DFT results

Compound; System; Theory; Remark; Result
amorphous indium gallium zinc oxide with an atomic ratio of In:Ga:Zn = 2:3:1; "O atom (bonded to 2 In and 2 Ga; 2.86 Å from the defect) at an O vacancy holding two H (charge 0; as two H on metals; the missing O was bonded to 1 In and 2 Ga; nearest metals Ga at 1.8 Å, In at 2.2 Å, Ga at 2.4 Å, Ga at 3.4 Å and Ga at 3.8 Å)"; LAK on r²SCAN geometries; "such values missed their lab check; a learned potential made the glass"; ¹⁷O C_Q -3.40 MHz
amorphous indium gallium zinc oxide with an atomic ratio of In:Ga:Zn = 2:1:2; "O atom (bonded to 2 In, 1 Ga and 1 Zn; to 2 In and 1 Ga without the defect; 3.68 Å from the defect) at interstitial H (charge -1; as a hydroxyl; nearest metals Ga at 2.3 Å, Zn at 2.4 Å, In at 2.9 Å, Zn at 3.1 Å and In at 3.3 Å)"; HSE06 on r²SCAN geometries; "such values missed their lab check; a learned potential made the glass; the structure isn't a minimum in HSE06; metals trap two of the electrons, and in HSE06 such forms are almost never as stable as charge +1; includes a lasting rearrangement of the glass"; ¹⁷O C_Q 3.45 MHz
amorphous ternary oxide containing gallium and zinc in a mole ratio of 5 to 1; "O atom (of a hydroxyl; neighbours Ga at 1.89 Å (which has 4 O), Ga at 1.92 Å (4 O); H at 0.972 Å; 0.97 Å from the defect) at interstitial H (charge +1; as a hydroxyl; nearest metals Ga at 2.4 Å, Ga at 2.5 Å, Ga at 2.9 Å, Ga at 3.1 Å and Zn at 3.3 Å)"; HSE06 on r²SCAN geometries; "such values missed their lab check; a learned potential made the glass"; "¹⁷O C_Q 7.34 MHz; ηQ 0.72"
amorphous ternary oxide containing gallium and zinc in a mole ratio of 1 to 2; O atom (bonded to 1 Ga and 3 Zn at 1.89 to 2.11 Å), quenched, defect-free, sample ID 6; r²SCAN with semicore states; "such values missed their lab check; a learned potential made the glass"; ¹⁷O C_Q -2.35 MHz
amorphous ternary oxide containing indium and zinc in a mole ratio of 5 to 1; "O atom (bonded to 4 In; to 3 In without the defect; 2.20 Å from the defect) at an O vacancy with one H 4.1 Å away (charge +1; as H on metal; the missing O was bonded to 4 In; the metals nearest to the vacant site are In at 2.2 Å, In at 2.3 Å, In at 2.5 Å, In at 2.7 Å and Zn at 2.9 Å)"; DFT-r2SCAN; "such values missed their lab check; a learned potential made the glass; the sign means little, as η is near 1"; "¹⁷O C_Q -0.66 MHz; ηQ 0.94"
amorphous indium gallium zinc oxide with an atomic ratio of In:Ga:Zn = 1:4:1; "O atom (bonded to 1 In and 2 Ga; 3.75 Å from the defect) at interstitial H (charge -1; as a hydroxyl; nearest metals Ga at 2.5 Å, Zn at 2.5 Å, Ga at 2.5 Å, Ga at 2.5 Å and Ga at 2.7 Å)"; HSE06 on r²SCAN geometries; "such values missed their lab check; a learned potential made the glass; metals trap two of the electrons, and in HSE06 such forms are almost never as stable as charge +1; includes a lasting rearrangement of the glass"; ¹⁷O C_Q 6.15 MHz
amorphous ternary oxide containing gallium and zinc in a mole ratio of 1 to 5; "O atom (bonded to 1 Ga and 2 Zn; 2.95 Å from the defect) at an O vacancy holding one H (charge +1; as H on metal; the missing O was bonded to 1 Ga and 2 Zn; nearest metals Zn at 1.7 Å, Zn at 1.8 Å, Ga at 2.9 Å, Zn at 3.0 Å and Zn at 3.5 Å)"; DFT-r2SCAN; "such values missed their lab check; a learned potential made the glass"; "¹⁷O C_Q 4.49 MHz; ηQ 0.83"
amorphous ternary oxide containing indium and gallium in a mole ratio of 3 to 1; "O atom (bonded to 4 In; 3.09 Å from the defect) at an O vacancy (charge 0; the missing O was bonded to 3 In and 1 Ga; nearest metals In at 1.8 Å, In at 2.0 Å, Ga at 2.1 Å, In at 2.7 Å and Ga at 3.7 Å)"; LAK on r²SCAN geometries; "such values missed their lab check; a learned potential made the glass; it may ionize in a larger cell"; ¹⁷O C_Q -2.53 MHz
amorphous In-Ga-Zn oxide (In:Ga:Zn = 3:2:1); O atom (bonded to 1 In, 1 Ga and 1 Zn at 1.85 to 2.16 Å), defect-free, quenched sample 5; LAK on r²SCAN geometries; "such values missed their lab check; a learned potential made the glass"; ¹⁷O C_Q 4.22 MHz
amorphous ternary oxide containing indium and zinc in a mole ratio of 1 to 1; "O atom (bonded to 2 In and 2 Zn; 3.21 Å from the defect) at an O vacancy with one H 4.6 Å away (charge -1; as H on metal; the missing O was bonded to 3 In and 1 Zn; the metals nearest to the vacant site are In at 1.7 Å, In at 2.3 Å, In at 2.5 Å, In at 2.5 Å and Zn at 3.5 Å)"; HSE06 on r²SCAN geometries; "such values missed their lab check; a learned potential made the glass; it may ionize in a larger cell; metals trap two of the electrons, and in HSE06 such forms are almost never as stable as charge +1; the sign means little, as η is near 1"; ¹⁷O C_Q 1.41 MHz
amorphous In-Zn oxide (In:Zn = 2:1); "O atom (bonded to 3 In; 2.65 Å from the defect) at an O vacancy holding two H (charge +2; as one H on metal and a hydroxyl; the missing O was bonded to 3 In and 1 Zn; nearest metals In at 2.1 Å, In at 2.1 Å, In at 2.6 Å, Zn at 2.9 Å and In at 3.2 Å)"; HSE06 on r²SCAN geometries; "such values missed their lab check; a learned potential made the glass"; ¹⁷O C_Q 5.49 MHz
amorphous In-Ga-Zn oxide (In:Ga:Zn = 1:2:1); "O atom (bonded to 1 In, 2 Ga and 1 Zn; 3.56 Å from the defect) at interstitial H (charge +1; as a hydroxyl; nearest metals Ga at 2.4 Å, Ga at 2.5 Å, In at 2.6 Å, Ga at 2.7 Å and In at 3.0 Å)"; HSE06 on r²SCAN geometries; "such values missed their lab check; a learned potential made the glass"; ¹⁷O C_Q 1.72 MHz